Computed values

| compound | space group | case | theory | calculated band gap [eV] |
|---|---|---|---|---|
| L11 CuPt | - | +4.5% biaxial strain in the (11-20) plane | PBEsol | 0.00 |
| BeHgMg2Se4 | R3m | - | GW (G0W0 from r²SCAN) | 1.86 |